Calculated properties

1. ordered In0.5Ga0.5P0.5Sb0.5 (Pmm2): PBE average volume per atom 28.1 Å³ per atom